DFT results

| Formula | Symmetry | System | Theory | Remark | ⁶⁹Ga A-tensor eigenvalue of least magnitude [MHz] | Intermediate-magnitude principal value of the ⁶⁹Ga hyperfine tensor [MHz] | Principal value of A(⁶⁹Ga) with the greatest magnitude [MHz] |
|---|---|---|---|---|---|---|---|
| wurtzite GaN | P63mc | Mn on Ga's site next to Sn on Ga's site, charge 0, spin 5/2, about C1 symmetry, nucleus: Ga with 4 N at 1.91 to 1.96 Å, 3.19 Å from the atom with the most spin | HSE | the isotropic part lacks core polarization | 7.64 | 8.35 | 9.86 |